## intermetallic ZrIn$_3$ (space group #69)
rev-vdW-DF2 results
calculated E$_g$: 0.00 eV

## Zn$_2$SrCs$_2$Se$_3$S (space group #8)
DD-r2SCANH results
calculated direct band gap: 3.619 eV

## CsRbK2ZnP2 (space group R3m)
PBEsol results
bulk modulus K: 17 GPa

## Ba$_3$NiO$_4$ (barium nickel oxide) (space group #167), under uniaxial strain of +1.2% in the [11$\bar{2}$0] direction
r2SCAN results
min. optical phonon freq. at Γ (imag. as negative): -413.5 cm⁻¹

## BaZnAsF (space group P4/nmm)
r2SCAN results
formation energy: -2.12 eV per atom

## intermetallic Ti$_4$IrZn$_3$ (space group #123), in the Sc$_4$IrZn$_3$ lattice
rev-vdW-DF2 results
density of states within about 0.2 eV of the Fermi energy: 1.010 states/eV per atom

## ordered SrSe$_{0.25}$Te$_{0.75}$ (space group #65)
PET-OMAD-S (machine-learned potential) results
bulk modulus K: 38 GPa

## MgLaNi$_2$Ge$_2$ (magnesium lanthanum nickel germanide) (space group #164), in the MgLaNi$_2$Si$_2$ lattice
PBEsol results
room-temperature resistivity: 52.4 μΩ·cm

## Sc2InAlN4 (space group P3m1)
HSE06 results
volume: 13.6 Å3/atom

## ordered Mg$_{0.4}$Hg$_{0.2}$Zn$_{0.4}$Te (space group #119), at p = 1.5 GPa
PBEsol results
calculated E$_g$: 1.07 eV

## Al2PAs (space group R-3m)
PBEsol results
remark: doubtful
average ε$_∞$: 13.53
lattice thermal conductivity (κ$_{xx}$ + κ$_{yy}$ + κ$_{zz}$)/3 at 300 K: 31.66 W/mK
κ$_L$ (⊥ c, 300 K): 37.60 W/mK
lattice thermal conductivity parallel to c (300 K): 19.78 W/mK
orientation-averaged phonon thermal conductivity at 300 K for isotopically pure material: 31.66 W/mK
directionally averaged long-wavelength refractive index: 3.679

## ordered MgS$_{0.6}$Se$_{0.2}$Te$_{0.2}$ (space group #44)
HSE06 results
volume: 25.4 Å3/atom

## intermetallic ZnTiTa (space group #129)
MACE-MPA-0 (machine-learned potential) results
volume: 16.7 Å3/atom

## intermetallic RuPt (space group #221)
r2SCAN results
volume: 14.8 Å3/atom

## Al$_5$N$_2$P$_2$As (space group #44)
PET-OMat-S+D3(BJ) (machine-learned potential) results
volume: 15.9 Å3/atom

## InAl$_2$N$_3$ (indium aluminum nitride) (space group #156), +2.25% equibiaxial strain in (10$\bar{1}$0)
r2SCAN results
strain energy E$_s$: 13.47 meV atom⁻¹
direction-averaged in-plane stress σ$_{ip}$ (positive for tension): 7.791 GPa

## ordered GaAs$_{0.5}$P$_{0.5}$ (space group #8)
r2SCAN results
Voigt–Reuss–Hill shear modulus: 51.39 GPa
E$_{Hill}$: 126.9 GPa
max. Γ phonon freq. (computed cell): 356.7 cm⁻¹
GaAs–GaP mixing energy (P63mc endmembers as reference): 8.375 meV atom⁻¹
VRH Poisson's ratio: 0.235
Vickers hardness (empirical model): 7.759 GPa

## YSO (space group #64)
PBEsol results
remark: doubtful
m$_e$*: 0.51 m0

## Ni2AuAg3 (space group P4/mmm)
OFR2 results
magnetization M: 0.08 μ_B/atom

## Cs$_2$CdS$_2$ (cesium cadmium sulfide) (space group #72), -0.8% equibiaxial strain in (010)
MS1 results
calculated direct band gap: 2.959 eV

## Zr$_2$CaTeO$_8$ (space group #65)
r2SCAN results
directionally averaged hole effective mass (harmonic mean): 2.274 m0

## RbAuF$_6$ (rubidium gold fluoride) (space group #148)
BEEF-vdW results
elastic Debye temperature θ$_D$: 165.2 K

## rutile TiO$_2$ (space group #136)
CHGNet 0.3.0 (machine-learned potential) results
remark: without LO-TO splitting
ω$_{max}$(Γ): 797 cm⁻¹
experimental value: highest zone-centre phonon = 826 cm⁻¹ (rutile, single crystal, B2g mode)

## intermetallic Pd$_3$PtPb$_4$ (space group #6)
GAM results
density of states within about 0.2 eV of the Fermi energy: 0.356 states/eV per atom